Computed values

- post-perovskite calcium stannate: HSE06 hybrid DFT CBM effective mass 0.34 m0
- Mg2Hg4S4TeSe (space group Cm, no. 8): DFT (PBEsol) (remark: doubtful: the gap is so narrow that the bands may be inverted) CBM effective mass 0.05 m0
- Li2Lu2Pd2SiGe (space group R3m, no. 160), (1,1) superlattice: HSE06 hybrid DFT CBM effective mass 0.32 m0
- Rb2Al2BiAsH2 (space group Pm, no. 6), (1,1) superlattice: TASK CBM effective mass 0.23 m0
- SrCaMo2O8 (space group P-1), 2 + 2 superlattice: MS-PBEl CBM effective mass 2.73 m0
- SrMgPH (space group P-6m2, no. 187): DFT (PBEsol) CBM effective mass 0.34 m0
- Cd2TaN3 (space group Cmc21): HSE06 hybrid DFT CBM effective mass 0.53 m0
- ScGaNb2O8 (space group P-1), 2 + 2 superlattice: r2SCAN meta-GGA (remark: doubtful) CBM effective mass 2.01 m0
- NaRhSe2 (space group R-3m, no. 166): LAK CBM effective mass 0.33 m0
- Cs2BaSrSb2 (space group Pccm, no. 49), (1,1) superlattice: DFT-LDA CBM effective mass 0.20 m0
- SrCdBiH (space group P4/nmm): r2SCAN+D4 CBM effective mass 0.19 m0
- AgPO2 (space group Pm): HLE17 CBM effective mass 0.74 m0
- Rb2MnBr2Cl2 (space group I4/mmm), 1 + 1 superlattice: r2SCAN meta-GGA (remark: not the ground state; doubtful) CBM effective mass 1.30 m0
- Ga2AlInPAs3 (space group Pmm2, no. 25), (2,2) superlattice: r2SCAN meta-GGA CBM effective mass 0.08 m0
- Rb2AgAuC4 (space group P-4m2, no. 115), (2,2) superlattice: HSE06 hybrid DFT CBM effective mass 0.41 m0
- K6OSeS (space group P3m1, no. 156), (1,1) superlattice: mBJ CBM effective mass 0.45 m0
- SiGeO4 (space group I-4), 3 + 3 superlattice: LAK CBM effective mass 0.59 m0
- SnPbSb2O4ICl (space group Cm, no. 8), (2,2) superlattice: HSE06 hybrid DFT (remark: doubtful: the result may have an error that comes from the set-up or the analysis) CBM effective mass 0.41 m0
- KInAs (space group C2/m): DFT (PBEsol) CBM effective mass 0.16 m0
- Mg2Cd2SSe3 (space group Cm, no. 8): HLE16 CBM effective mass 0.25 m0
- cubic CaGeO3 perovskite (space group Pm-3m): HISS CBM effective mass 0.27 m0
- BaInSnH (space group P3m1): TASK CBM effective mass 0.05 m0
- Mg2Cd2Hg2S4TeSe (space group Cm, no. 8), (1,1) superlattice: DFT (PBEsol) CBM effective mass 0.10 m0
- Ca2Mg2TaNbN6 (space group P1, no. 1), (2,2) superlattice: MS-B86bl CBM effective mass 0.60 m0
- BaHOCl (space group P63mc, no. 186): HSE06 hybrid DFT CBM effective mass 0.43 m0
- CdHgC2N4 (space group R-3m, no. 166), (1,1) superlattice: HSE06 hybrid DFT CBM effective mass 0.61 m0
- In2H2SeS (space group P1, no. 1), (1,1) superlattice: mBEEF CBM effective mass 0.32 m0
- Sn3Pb3Se2Te4 (space group Pm, no. 6): r2SCAN meta-GGA (remark: doubtful: the gap is so narrow that the bands may be inverted) CBM effective mass 0.15 m0
- LiNbO3-type lithium tantalate: WC CBM effective mass 0.97 m0
- strontium peroxide (space group C2/c, no. 15): AM05 CBM effective mass 1.06 m0
- Ca2Sn4Se3S3 (space group P2/m), 1 + 1 superlattice: mBJ CBM effective mass 0.28 m0
- YLuH2ClI3 (space group P3m1), 1 + 1 superlattice: HSE06+D3 CBM effective mass 0.85 m0